Calculated properties

Task: estimate the r²SCAN result for Zn2MnSrBaAs2O2 [I4mm] (under biaxial strain of +1% in the (001) plane).
Answer: ε⊥ (normal to the (001) plane) -0.860 %

Task: estimate the HSE result for Ca4ZnO5 [I4] (+1.5% biaxial strain in the (001) plane).
Answer: ε⊥ (normal to the (001) plane) -1.017 %

Q: What does r²SCAN give for FeLaMg2Ba [P4/mmm] (under biaxial strain of -1% in the (001) plane)?
A: The ε⊥ (normal to the (001) plane) is 0.389 %.

Q: What does r²SCAN give for Hf2Ir2Co2InGa [P-4m2] (+2% biaxial strain in the (001) plane)?
A: The ε⊥ (normal to the (001) plane) is -1.347 %.

Task: estimate the GGA-PBEsol result for Ti2Ca2As2OCl2 [I4/mmm] (under biaxial strain of -0.75% in the (001) plane).
Answer: ε⊥ (normal to the (001) plane) 0.532 %

Task: estimate the r²SCAN result for In8As7Sb [P-4m2] (under biaxial strain of +1.2% in the (001) plane).
Answer: ε⊥ (normal to the (001) plane) -1.424 %

Task: estimate the GGA-PBEsol result for C38-type AlMnGe (under biaxial strain of -0.75% in the (001) plane).
Answer: ε⊥ (normal to the (001) plane) 0.451 %

Q: What does HSE give for Rb2GeBr2I2 [I4/mmm] (under biaxial strain of +1% in the (001) plane)?
A: The ε⊥ (normal to the (001) plane) is -0.491 %.

Task: estimate the GGA-PBEsol result for Y2FeAu [P4/mmm] (+0.75% biaxial strain in the (001) plane).
Answer: ε⊥ (normal to the (001) plane) -0.750 %

Task: estimate the r²SCAN result for Pd7PbP2 [I4/mmm] (+1.2% biaxial strain in the (001) plane).
Answer: ε⊥ (normal to the (001) plane) -1.080 %

Q: What does GGA-PBEsol give for GaMn2Ta [P4/mmm] (under biaxial strain of +3.6% in the (001) plane)?
A: The ε⊥ (normal to the (001) plane) is -3.935 %.

Q: What does HSE give for Mg2AuInS4 [I-42m] (+3% biaxial strain in the (001) plane)?
A: The ε⊥ (normal to the (001) plane) is -4.490 %.